the potassium strontium uranium chloride KSrUCl$_{6}$ [P$\bar{3}$1c, trigonal] was studied in r²SCAN+U, where its electron effective mass equals 21.00 m0. Within r2SCAN, CaBa$_{3}$Ge$_{2}$O$_{6}$ [P$\bar{3}$m1, trigonal] is found to have an electron effective mass of 1.10 m0. Within r2SCAN, BaSiTeO6 [P312] is found to have an electron effective mass of 0.59 m0. the thallium yttrium bismuth sulfide Tl$_{2}$YBiS$_{4}$ [P2/m, monoclinic] was studied in r²SCAN+rVV10, where its electron effective mass equals 0.26 m0. FeTaO4 [P2/c] was studied in r²SCAN+U, where its electron effective mass equals 17.00 m0. Sr3ThS7 [Imm2] was studied in r²SCAN+rVV10, where its electron effective mass equals 0.54 m0. BBr$_{3}$ [P6$_{3}$/m, hexagonal] was studied in r²SCAN+rVV10, where its electron effective mass equals 2.30 m0. Within r²SCAN+rVV10, C$_{12}$H$_{12}$CoN$_{8}$ [P2$_{1}$/c, monoclinic] is found to have an electron effective mass of 20.00 m0. the rubidium rhodium fluoride Rb$_{2}$RhF$_{6}$ [P$\bar{3}$m1, trigonal] was studied in r2SCAN, where its electron effective mass equals 30.00 m0. the rubidium zinc manganese chloride RbZnMnCl$_{5}$ [C2/c, monoclinic] was studied in r²SCAN+U+rVV10, where its electron effective mass equals 0.53 m0. NdPaSe4 [C2/m] was studied in r²SCAN+rVV10, where its electron effective mass equals 4.60 m0. the francium copper protactinium selenide FrCuPaSe$_{3}$ [Cmcm, orthorhombic] was studied in r²SCAN+rVV10, where its electron effective mass equals 7.00 m0. Within r²SCAN+rVV10, the yttrium magnesium telluride Y$_{2}$MgTe$_{4}$ [Fd$\bar{3}$m, cubic] is found to have an electron effective mass of 0.35 m0. Ca5Bi3F [I4/mcm] was studied in r²SCAN+rVV10, where its electron effective mass equals 0.19 m0. Within r2SCAN, GdTbCu2O2Te2 [P4mm] is found to have an electron effective mass of 2.40 m0. In experiments on SnSe2 (P-3m1), the electron mass is 0.4 m_e (single crystal, effective mass, n-type, uncertainty 0.2). the tin selenide SnSe$_{2}$ [Fd$\bar{3}$m, cubic] was studied in r²SCAN+rVV10, where its electron effective mass equals 0.34 m0. PaGeO4F [C2/m] was studied in r2SCAN, where its electron effective mass equals 39.00 m0. Within r²SCAN+rVV10, orthorhombic PbRaSe2 [Pmm2] is found to have an electron effective mass of 0.36 m0. C8H12O4S [P21] was studied in r²SCAN+rVV10, where its electron effective mass equals 6.10 m0. the thulium bismuth chloride TmBiCl$_{6}$ [C2, monoclinic] was studied in r²SCAN+rVV10, where its electron effective mass equals 5.10 m0. C28H30O2S2 [P-1] was studied in r²SCAN+rVV10, where its electron effective mass equals 1.80 m0. Within r²SCAN+rVV10, the copper palladium fluoride CuPd$_{2}$F$_{6}$ [C2/c, monoclinic] is found to have an electron effective mass of 18.00 m0. C$_{15}$H$_{14}$N$_{2}$OSe [P$\bar{1}$, triclinic] was studied in r²SCAN+rVV10, where its electron effective mass equals 5.50 m0. the strontium manganese sulfide Sr$_{5}$MnS$_{6}$ [C2/m, monoclinic] was studied in r²SCAN+rVV10, where its electron effective mass equals 0.53 m0. Within r²SCAN+rVV10, Cu(O2)F3 [P2/m] is found to have an electron effective mass of 2.90 m0. Within r²SCAN+rVV10, the thallium terbium erbium sulfide Tl$_{4}$Tb$_{3}$ErS$_{8}$ [R$\bar{3}$m, rhombohedral] is found to have an electron effective mass of 1.00 m0. ErMgInS4 [Imma] was studied in r2SCAN, where its electron effective mass equals 0.22 m0. Within r²SCAN+U+rVV10, the lithium indium vanadium chloride LiIn$_{2}$VCl$_{5}$ [Cmc2$_{1}$, orthorhombic] is found to have an electron effective mass of 0.57 m0. RaMn$_{2}$O$_{9}$P$_{2}$ [C2, monoclinic] was studied in r²SCAN+U, where its electron effective mass equals 23.00 m0. CdAl4S7 [Pmn21] was studied in r²SCAN+rVV10, where its electron effective mass equals 0.47 m0. Within r2SCAN, the thallium lead tin fluoride Tl$_{2}$PbSnF$_{6}$ [P1, triclinic] is found to have an electron effective mass of 0.92 m0. Cs2LiMoCl6 [R-3m] was studied in r²SCAN+U+rVV10, where its electron effective mass equals 3.40 m0.